Simulation summary

transition-state theory on HSE06-D3(BJ)//r2SCAN+rVV10 gives the reaction O-H* + HfCl4 → O-HfCl3* + HCl (first ligand exchange) on hydroxylated α-Al2O3(1-102), with 4.1 terminal OH and 4.1 bridging OH per nm² (in-plane supercell area 1.22 nm²) (remark: r2SCAN+rVV10 missed its lab check on barriers; the products lie above the transition state) a log10 k_int (k_int in s⁻¹, from an intermediate) at 100 °C of -8.5, a log10 k_int (k_int in s⁻¹, from an intermediate) at 200 °C of -3.7, a log10 k_int (k_int in s⁻¹, from an intermediate) at 300 °C of -0.6 and a log10 k_int (k_int in s⁻¹, from an intermediate) at 400 °C of 1.5. transition-state theory on HSE06-D3(BJ)//r2SCAN+rVV10 predicts that the reaction O-HfBr3* + H2O → O-HfBr2(OH)* + HBr (co-reactant's ligand exchange; following O-H* + HfBr4 → O-HfBr3* + HBr; the grafted Hf is bonded to two O and one OH of the surface) on m-HfO2(-111) surface with mixed hydroxylation, 2.3 bridging and 2.3 terminal OH per nm² (in-plane supercell area 1.31 nm²) (remark: r2SCAN+rVV10 missed its lab check on barriers; a higher saddle may lie on the way; a lower path may exist; other bonds change too; the barrier may be largely the molecule's release from another site; the products lie above the transition state) has a log10 k_ads→TS (k in s⁻¹) at 100 °C of -9.0, a log10 k_ads→TS (k in s⁻¹) at 200 °C of -4.3, a log10 k_ads→TS (k in s⁻¹) at 300 °C of -1.2 and a log10 k_ads→TS (k in s⁻¹) at 400 °C of 1.0. transition-state theory on HSE06-D3(BJ)//r2SCAN+rVV10 with a ωB97M-V cluster correction gives the reaction SiH2CH3* + H* → SiH2* + CH4(g) (elimination from an adsorbed fragment; the group's CH3 leaves with the other site's H) at two bonded surface atoms (Si-SiH2CH3 and Si-H) on otherwise H-terminated Si(110) (A_cell = 1.25 nm²) (remark: not checked against measurements) a barrier-crossing rate constant at 400 °C expressed as log10(k/s⁻¹) of -8.5, a barrier-crossing rate constant at 600 °C expressed as log10(k/s⁻¹) of -3.4, a barrier-crossing rate constant at 800 °C expressed as log10(k/s⁻¹) of -0.2 and a barrier-crossing rate constant at 1000 °C expressed as log10(k/s⁻¹) of 2.0. transition-state theory on HSE06-D3(BJ)//r2SCAN+rVV10 gives the reaction O-H* + O-HfCl3* → (O)2HfCl2* + HCl (later ligand exchange; following O-H* + HfCl4 → O-HfCl3* + HCl; the grafted Hf is bonded to one O and one OH of the surface) on amorphous SiO2 with 4.1 OH/nm² (in-plane supercell area 1.45 nm²) (remark: r2SCAN+rVV10 missed its lab check on barriers; a higher saddle may lie on the way; one patch of a glass that a learned potential made; the products lie above the transition state) a decadic logarithm of the kinetic constant for passing over the barrier, k in s⁻¹, at 100 °C of 7.9, a decadic logarithm of the kinetic constant for passing over the barrier, k in s⁻¹, at 200 °C of 9.2, a decadic logarithm of the kinetic constant for passing over the barrier, k in s⁻¹, at 300 °C of 10.0 and a decadic logarithm of the kinetic constant for passing over the barrier, k in s⁻¹, at 400 °C of 10.6. transition-state theory on rev-vdW-DF2//r2SCAN+rVV10 predicts that the etch step *WI + *I → WI2(g) (the W is an adatom, and takes I from the terrace) on W(110) bearing 3.5 terrace I per nm² (1.13 nm² slab cell) (remark: not checked against measurements; another form of the site takes a further ligand with no barrier; the products lie above the transition state) has a decimal logarithm of the rate constant for surmounting the barrier (s⁻¹) at T = 25 °C of 9.8, a decimal logarithm of the rate constant for surmounting the barrier (s⁻¹) at T = 250 °C of 11.0 and a decimal logarithm of the rate constant for surmounting the barrier (s⁻¹) at T = 600 °C of 11.7. transition-state theory on HSE06-D3(BJ)//r2SCAN+rVV10 predicts that the reaction NH3(g) → NH2* + H* (dissociative adsorption; NH2 goes to the Si atom and H to the C atom) at two bonded surface atoms (bare Si and bare C) on otherwise H-passivated 4H-SiC(11-20) (in-plane supercell area 1.07 nm²) (remark: r2SCAN+rVV10 missed its lab check on barriers) has a log10 k_ads→TS (k in s⁻¹) at 1100 °C of 11.2, a log10 k_ads→TS (k in s⁻¹) at 1350 °C of 11.5 and a log10 k_ads→TS (k in s⁻¹) at 1600 °C of 11.7. transition-state theory on ωB97M-V//r2SCAN+rVV10 with a CCSD(T) cluster correction predicts that the reaction H* + H* → H2(g) (recombinative desorption; both atoms leave one Ge atom) with both atoms from the first of two neighbouring top atoms that aren't dimerised (GeH-H and GeH-H) on H-covered Si(001)-2×1, with its top layer of Ge (in-plane supercell area 2.36 nm²) (remark: r2SCAN+rVV10 missed its lab check on barriers) has a decadic logarithm of the kinetic constant for passing over the barrier, k in s⁻¹, at 400 °C of 0.7, a decadic logarithm of the kinetic constant for passing over the barrier, k in s⁻¹, at 600 °C of 3.7, a decadic logarithm of the kinetic constant for passing over the barrier, k in s⁻¹, at 800 °C of 5.6 and a decadic logarithm of the kinetic constant for passing over the barrier, k in s⁻¹, at 1000 °C of 6.9. transition-state theory on rev-vdW-DF2//r2SCAN+rVV10 gives the etch step *RuO3 + *Cl → RuO3Cl(g) (the Ru is an adatom, and takes Cl from the terrace) on Ru(0001) bearing 1.0 terrace Cl per nm² (1.01 nm² slab cell) (remark: not checked against measurements; a higher saddle may lie on the way; a lower path may exist; a structure isn't fully relaxed; the products lie above the transition state) a decimal logarithm of the rate constant for surmounting the barrier (s⁻¹) at T = 25 °C of -3.5, a decimal logarithm of the rate constant for surmounting the barrier (s⁻¹) at T = 250 °C of 3.8 and a decimal logarithm of the rate constant for surmounting the barrier (s⁻¹) at T = 600 °C of 7.7.